First-principles data

Compound; Symmetry; Case; Method; Result
monoclinic Co2NiPdSi3Ge; Pm; superlattice, 2/2 stacking; GGA-PBE; "average bond length from Pd to its 10 closest atoms 2.612 Å; average bond length from Ni to its 10 closest atoms 2.524 Å"
monoclinic PdNiGeSi; Pm; -; GGA-PBEsol; average bond length from Pd to its 10 closest atoms 2.651 Å
monoclinic Pt2NiPdGe4; Pm; superlattice, 2/2 stacking; GGA-PBE; "average bond length from Pd to its 10 closest atoms 2.741 Å; average bond length from Ni to its 10 closest atoms 2.665 Å"
monoclinic CoPdNi2Ge2Si2; Pm; superlattice, 2/2 stacking; GGA-PBEsol; "average bond length from Pd to its 10 closest atoms 2.618 Å; average bond length from Co to its 10 closest atoms 2.520 Å"